DFT results

r2SCAN run on an extra S atom in amorphous TiSi, in one cell, at the highest saddle of the easiest endless path, with nearby atoms Si 2.20, Ti 2.25, Ti 2.32, Ti 2.33 Å away, without zero-point energy (remark: not checked against measurements; one hop may have a higher saddle; an unconverged hop may be higher; for H in metallic glasses such barriers are mostly above the measured ones; a learned potential made the glass) finished: per-atom permeation barrier with respect to gaseous triplet S2 = 0.65 eV
RPBE on rescaled r²SCAN geometries run on additional N atom in a-Ru80P20, in one cell, at the highest saddle of the easiest endless path, with nearby atoms Ru 1.92, Ru 1.92, Ru 1.99, Ru 2.31, Ru 2.45 Å away, without zero-point energy (remark: not checked against measurements; for H in metallic glasses such barriers are mostly above the measured ones; a learned potential made the glass) finished: activation energy for permeation per atom relative to N2 gas = 1.96 eV, activation energy for diffusion Qd = 0.97 eV
PBEsol on rescaled r²SCAN geometries run on additional He atom in a-MoN, in one cell, at the highest saddle of the easiest endless path, with nearby atoms Mo 1.89, N 1.92, N 2.14, N 2.16, Mo 2.19, Mo 2.30, Mo 2.32 Å away, without zero-point energy (remark: not checked against measurements; an unconverged hop may be higher; the chain of hops may not join up in DFT; for H in metallic glasses such barriers are mostly above the measured ones; a learned potential made the glass) finished: solution energy plus diffusion barrier per atom, from He gas = 3.80 eV, activation energy for diffusion Qd = 3.12 eV
RPBE on rescaled r²SCAN geometries run on an extra C atom in amorphous Ti42C17N41, in one cell, at the highest saddle of the easiest endless path, with nearby atoms C 1.36, Ti 2.00, Ti 2.01, Ti 2.22 Å away, without zero-point energy (remark: not checked against measurements; the glass itself settled at a saddle, which makes this unsure; an unconverged hop may be higher; exchange with the host's own atoms wasn't searched, and may be easier; for H in metallic glasses such barriers are mostly above the measured ones; a learned potential made the glass) finished: Ea,perm per atom (diamond reference) = 3.18 eV
RPBE on rescaled r²SCAN geometries run on additional O atom in a-Ru50Zr50, mean over cells, without zero-point energy (remark: not checked against measurements; for H in metallic glasses such barriers are mostly above the measured ones; a learned potential made the glass) finished: per-atom permeation barrier with respect to gaseous triplet O2 = -2.28 eV
RPBE on rescaled r²SCAN geometries run on additional F atom in a-Hf41Si11N48, in one cell, at the highest saddle of the easiest endless path, with nearby atoms Hf 2.12, Hf 2.12, Hf 2.20, N 2.40 Å away, without zero-point energy (remark: not checked against measurements; for H in metallic glasses such barriers are mostly above the measured ones; a learned potential made the glass) finished: activation energy for permeation per atom relative to F2 gas = -2.24 eV